Q: What does r2SCAN on HSE06 geometries give for boron-site beryllium paired with boron-site beryllium (BeB–BeB) in h-boron nitride (at the measured lattice, charge +1, spin 3/2, about C1 symmetry, nucleus: N with 2 B at 1.46 Å and 1 Be at 1.67 Å, 2.55 Å from the atom with the most spin)?
A: The ¹⁴N quadrupole coupling constant e²qQ/h is 3.49 MHz and the Voronoi spin population of the atom is 0.529 electrons.

Q: What does r2SCAN on HSE06 geometries give for gallium-site beryllium paired with a gallium monovacancy (BeGa–VGa) in wurtzite gallium mononitride in P6_3mc (charge -1, spin 3/2, about C1 symmetry, nucleus: N with 1 Be at 1.76 Å and 2 Ga at 1.93 Å, with the most spin)?
A: The ¹⁴N quadrupole coupling constant e²qQ/h is 4.23 MHz and the Voronoi spin population of the atom is 0.840 electrons.

Task: estimate the PBEsol on HSE06 geometries result for Zr on Al's site next to interstitial N in wurtzite AlN in P63mc (charge +1, spin 1/2, about C1 symmetry, nucleus: N with 1 N at 1.34 Å, 2 Al at 1.87 to 1.91 Å and 1 Zr at 2.16 Å, part of the defect, 1.34 Å from the atom with the most spin) (remark: the sign means little, as η is near 1).
Answer: ¹⁴N quadrupole coupling constant e²qQ/h -2.83 MHz